Task: estimate the RPBE result for Ru self-diffusion along the Σ7 (21-30)[0001] symmetric tilt grain boundary in hcp Ru (remark: the same calculation in r2SCAN missed its lab check; may depend on the cell's width).
Answer: diffusion barrier of the Ru self-interstitial along [4-510] 2.64 eV